Calculated properties

amorphous Si44H35C21 at 1.864 g/cm³ | r²SCAN+rVV10 (remark: a learned potential made the glass; the alloy has partly unmixed) | pressure -0.9 GPa
a-C46Si46H8 (density 2.660 g/cm³) | r²SCAN+rVV10 (remark: a learned potential made the glass) | pressure -8.9 GPa
a-C77Si17N6 (density 2.705 g/cm³) | r²SCAN+rVV10 (remark: a learned potential made the glass; the alloy has partly unmixed) | pressure 2.9 GPa
a-Si67H23N10 (density 2.330 g/cm³) | r²SCAN+rVV10 (remark: a learned potential made the glass) | pressure 4.2 GPa